Simulation summary

- Y8ON5 [Cmmm]: TM DOS within ~0.4 eV of EF 0.406 states/eV per atom
- ruthenium boride Ru2B3 [P63/mmc], Pd substituting for Ru (Pd_Ru), 1 in every 16 substituted: r2SCAN DOS within ~0.4 eV of EF 0.215 states/eV per atom
- Ti3VGeSi7 [P2], neutral Ti vacancy defect (Va_Ti) (next to 10 Si), 36-atom simulation cell: r2SCAN DOS within ~0.4 eV of EF 0.391 states/eV per atom
- NiAs-type SnCu [P63/mmc], Mg substituting for Sn, 1 in 16: r2SCAN+D3(BJ)-ATM DOS within ~0.4 eV of EF 0.306 states/eV per atom
- tantalum cobalt phosphide Ta4CoP [P4/mcc], neutral H at an interstitial site (H_i), 24-atom simulation cell: HSEsol DOS within ~0.4 eV of EF 0.427 states/eV per atom
- Zr2RuGe2 [P4/mbm], neutral Zr vacancy, 30-atom cell: HSE06 DOS within ~0.4 eV of EF 0.390 states/eV per atom
- Ru6Al4SiGe [C2/m]: WC DOS within ~0.4 eV of EF 0.569 states/eV per atom
- intermetallic Mg2Au9Zn [P4/mmm]: r2SCAN (remark: doubtful) DOS within ~0.4 eV of EF 0.267 states/eV per atom
- MgCuIn4 [I4/mcm]: HSE06 DOS within ~0.4 eV of EF 0.260 states/eV per atom
- Nb6MoCr [I4/mmm], Mn substituting for Cr, 1 in 4: r2SCAN DOS within ~0.4 eV of EF 1.061 states/eV per atom
- intermetallic LaAu7Zn5 [C2]: PBEsol DOS within ~0.4 eV of EF 0.350 states/eV per atom
- intermetallic Ba3Pd7In2 [C2/m]: HSE06 DOS within ~0.4 eV of EF 0.343 states/eV per atom
- intermetallic Rh3Cu [I4/mmm], neutral Rh vacancy defect (v_Rh) (site 1 of 2), 32-atom simulation cell: vdW-DF3-opt1 DOS within ~0.4 eV of EF 1.327 states/eV per atom
- intermetallic YAg5 [F-43m]: HISS DOS within ~0.4 eV of EF 0.430 states/eV per atom
- intermetallic Ti3Ta2NbRu6 [I4/mmm], neutral Ru vacancy defect (v_Ru) (next to 2 Nb, 2 Ta and 4 Ti), 24-atom simulation cell: r2SCAN+SOC DOS within ~0.4 eV of EF 0.665 states/eV per atom
- intermetallic Pd2Ag7 [P-62m]: SOGGA DOS within ~0.4 eV of EF 0.325 states/eV per atom
- intermetallic YV2Pd9 [P4/mmm], neutral Pd vacancy defect (Va_Pd) (site 1 of 4), 24-atom simulation cell: PBEsol DOS within ~0.4 eV of EF 0.802 states/eV per atom, spin polarization P close to the Fermi level 63.71 %, net spin magnetization integrated over the cell 3.708 μ_B, maximum site-projected spin moment 1.048 μ_B
- magnesium titanium hydride Mg7TiH16 [Fm-3m]: LDA DOS within ~0.4 eV of EF 0.168 states/eV per atom, maximum site-projected spin moment 0.652 μ_B
- MgAu5As [P4/mmm], Ni substituting for Au (10-fold site), 1 in 20: PBEsol DOS within ~0.4 eV of EF 0.368 states/eV per atom
- VPt3SSe7 [Pm]: r2SCAN+D3(BJ) DOS within ~0.4 eV of EF 0.278 states/eV per atom, spin polarization P close to the Fermi level 39.97 %, maximum site-projected spin moment 1.640 μ_B
- Ti2VGe2 [P4/mbm], neutral Ge-on-V antisite, 30-atom cell: MS0 DOS within ~0.4 eV of EF 0.541 states/eV per atom
- Sc2GeTe [R3m], Sb substituting for Te (Sb_Te), 1 in every 7 substituted: PBEsol DOS within ~0.4 eV of EF 0.425 states/eV per atom
- Nb4ZnC2P [P-6m2], Au substituting for Zn (Au_Zn), 1 in every 4 substituted: HSE12 DOS within ~0.4 eV of EF 0.216 states/eV per atom
- Sc4BBr3Cl2 [P-1], I substituting for Br (site 1 of 2), 1 in 9: OFR2 DOS within ~0.4 eV of EF 0.395 states/eV per atom
- tantalum vanadium carbide TaV2C2 [R-3m]: HSE12 DOS within ~0.4 eV of EF 0.346 states/eV per atom
- intermetallic Ba2Pt3PdZn4 [P-4m2]: HSEsol DOS within ~0.4 eV of EF 0.269 states/eV per atom
- Cr3Si-type Nb3Al, Lu substituting for Nb (Lu_Nb), Lu doping level: 4.17%: HSE06 DOS within ~0.4 eV of EF 0.808 states/eV per atom
- calcium platinum phosphide Ca2Pt5P2 [P4/mmm], Zr substituting for Ca (Zr_Ca) (16-fold site), 1 in every 8 substituted: HSE06 DOS within ~0.4 eV of EF 0.198 states/eV per atom
- Ta2AlC MAX phase [P63/mmc]: optB88-vdW DOS within ~0.4 eV of EF 0.333 states/eV per atom
- YAg [Pm-3m], neutral Y vacancy, 32-atom cell: r2SCAN DOS within ~0.4 eV of EF 0.702 states/eV per atom
- Nb5SiAs2 [I4/mcm]: TM DOS within ~0.4 eV of EF 0.546 states/eV per atom
- ordered Hf0.75Ti0.25N [P4/mmm]: SG4 DOS within ~0.4 eV of EF 0.360 states/eV per atom